Calculated properties

K₃Na(SO₄)₂ (tripotassium sodium disulfate) (P3̄m1)
functional: r²SCAN+rVV10
bulk modulus B: 42 GPa
modulus of rigidity: 26 GPa
E: 65 GPa

Be2PtSe3 (P-4m2)
functional: r²SCAN
bulk modulus B: 89 GPa
modulus of rigidity: 38 GPa
E: 101 GPa